Compound & Method & Minimum Mo-Mo bond length between adsorbate and surface [Å] & Minimum bond length from adsorbed-species carbon to surface molybdenum [Å] & Minimum bond length from adsorbed-species hydrogen to surface molybdenum [Å] & Longest Mo-C bond length in the adsorbate [Å] & Longest C–C bond in the adsorbed species [Å] \\
\hline
MoCp2 adsorbed on Mo(110) & rev-vdW-DF2 & 2.57 & 2.17 & 2.15 & 2.41 & 1.52 \\